{"compound": "ordered Sn₀.₂₅Ge₀.₂₅Si₀.₅O₂", "space_group": "Cmm2", "method": "r2SCAN", "m_h* (harmonic average over directions) [mₑ]": 1.408}
{"compound": "strontium aluminum oxide (Sr₃AlO)", "space_group": "Pm3̄m", "method": "N12", "cell volume per atom [A^3/atom]": 26}
{"compound": "HfMoPt4", "space_group": "Pmmm", "method": "vdW-DF-cx", "calculated energy gap [eV]": 0.0}
{"compound": "Li4AgCl5", "space_group": "R3m", "method": "HSE12s", "calculated min. direct gap [eV]": 4.399}